Computed values

At the r2SCAN+rVV10 level, Ag single atom on pristine 1H-phase MoS$_2$ monolayer, free-standing (at the relaxed adatom position) shows a Q$_B$(Ag) of 0.29 e, a Hirshfeld spin population of Ag, N↑ − N↓ of 0.41 Bohr magnetons, a total magnetisation of 1 Bohr magnetons and a minimum Ag–S distance of 2.71 Å. According to r2SCAN, amorphous Ta$_{50}$N$_{32}$O$_{18}$ with one Ta atom replaced by Ag (unweighted average over sites) (remark: a learned potential made the glass) has a Q$_B$(Ag) of -0.16 e, a Bader volume of Ag of 16.1 Å3, a m_Ag of 0.0 Bohr magnetons and a distance between Ag and the closest atom of 2.22 Å. At the r2SCAN level, Ag replacing Rh at the peak of the γ-surface path for a 1/6[11$\bar{2}$] displacement on (111) in Rh in Fm$\bar{3}$m shows a silver Bader net charge at the nearest site to the fault plane of 0.06 e, a nearest-neighbour distance of Ag at the site closest to the fault plane of 2.683 Å, a Bader charge of Ag far from the fault of 0.06 e, a distance between Ag and its closest neighboring atom, far from the fault of 2.725 Å and a V$_{rel}$ (far from the fault) of 3.1 Å3. According to r2SCAN+rVV10, single Ag atom on unsupported graphene with a six-carbon hole (one ring) functionalized with F, one per rim atom on all 6 rim atoms (at the relaxed adatom position) has a Q$_B$(Ag) of 0.02 e, a Hirshfeld spin population of Ag, N↑ − N↓ of 0.86 Bohr magnetons, a total magnetisation of 1 Bohr magnetons and a minimum Ag–C distance of 3.00 Å. According to r2SCAN, Ag on Ta's site in TaN in P-6m2 has a net Bader charge of silver of 0.27 e, an Ag site moment, m(Ag) of 0.0 Bohr magnetons, an Ω$_{rel}$ of 2.2 Å3, a minimum Ag-N distance of 2.39 Å and a minimum Ag-Ta distance of 2.83 Å. According to r2SCAN, vacancy-mediated migration of Ag in NiAl in Pm$\bar{3}$m (substituting for Ni, as a complex with a vacant Ni site) has a silver Bader net charge in the minimum-energy state of -1.63 e, a m_Ag, lowest-energy state of 0.0 Bohr magnetons, a defect relaxation volume in the ground state of 5.1 Å3, a nearest silver-aluminum separation in the lowest-energy state of 2.57 Å and a nearest silver-nickel separation in the lowest-energy state of 2.85 Å. At the r2SCAN+rVV10 level, single Ag atom on freestanding 1T-ZrS$_2$ monolayer with two S vacancies at nearest sites on opposite faces (at the relaxed adatom position) shows a Q$_B$(Ag) of -0.41 e, a Hirshfeld spin population of Ag, N↑ − N↓ of 0.01 Bohr magnetons, a total magnetisation of 1 Bohr magnetons and a minimum Ag–Zr distance of 2.90 Å. At the r2SCAN level, cleavage through a sheet of Ag on Cu sites in the (111) plane of Cu in Fm-3m (4.52 Ag per nm² or 1 per 4 primitive cells of the plane, neutral cell, cut between atomic planes 2.06 Å apart, with Ag in the crystal before cleaving) shows a net Bader charge of silver of -0.17 e, a minimum Ag-Cu distance of 2.527 Å and an elongation along the sheet normal of 0.16 Å.